DFT results

PBEsol gives Pb5CdS6 [C2/m, monoclinic] (remark: doubtful) an electron effective mass m* of 0.20 m₀. r2SCAN+D3(BJ) gives ordered Hf0.5Zr0.5H2S2 [C2/m, monoclinic] (remark: doubtful) an electron effective mass m* of 0.64 m₀. BEEF-vdW gives HfZr2S3Se3 [Cm, monoclinic] (remark: doubtful) an electron effective mass m* of 0.57 m₀. rVV10 predicts that AsSe2 [C2/m, monoclinic] has an electron effective mass m* of 0.23 m₀. PBEsol predicts that NaSbS2 [C2/m, monoclinic] has an electron effective mass m* of 0.23 m₀. HISS+SOC gives Ga2AlAs3 [Cc, monoclinic] an electron effective mass m* of 0.17 m₀. r2SCAN predicts that K2LiGaP2 [Ibam, orthorhombic] (remark: doubtful) has an electron effective mass m* of 0.68 m₀. optB88-vdW predicts that Ge2N2S [Cmc21, orthorhombic] has an electron effective mass m* of 0.37 m₀.